We ran r2SCAN on Nb3CrSe6 (P1) and found that its pressure derivative of the band gap is -8.4 meV/GPa, its calculated change in band gap per unit volumetric strain is 0.52 eV, its calculated direct-gap volume deformation potential a_V is -0.71 eV, its fractional change in magnetic moment per fractional change in volume is 1.17 and its bulk modulus is 61.9 GPa.

We ran r2SCAN on SnAuLa3S7 (P6_3) and found that its pressure derivative of the band gap is 2.8 meV/GPa, its calculated change in band gap per unit volumetric strain is -0.17 eV, its calculated direct-gap volume deformation potential a_V is -0.22 eV and its bulk modulus is 62.0 GPa.